DFT results

We ran RPBE//r²SCAN+rVV10 on the reaction O-Zr(C5H5)(NMe2)2* + H2 → O-ZrH(C5H5)(NMe2)* + HNMe2 (co-reactant's ligand exchange; following O-H* + ZrCp(NMe2)3 → O-Zr(C5H5)(NMe2)2* + HNMe2; the grafted Zr is bonded to one O of the surface) on α-cristobalite SiO2(101) with a single-silanol density of 4.9 nm⁻² (1.63 nm² cell) (remark: not checked against measurements; includes a rearrangement after desorption; other bonds change too) and found that its desorption energy of the gaseous product is -1.03 eV.